Computed values

rev-vdW-DF2 run on SiH₃CH₃* on Si-terminated tetragonal WSi₂(112) with O* preadsorbed at 12.9 nm⁻², 1.24 nm² cell (remark: the surface itself rearranges; may include a further rebuilding of the surface) finished: d(H_ads–Si_surf), shortest = 1.80 Å, length of the C–H bond in the adsorbed state = 1.10 Å, length of the C–Si bond in the adsorbed state = 1.86 Å, length of the longest Si-H bond within the adsorbed species = 1.55 Å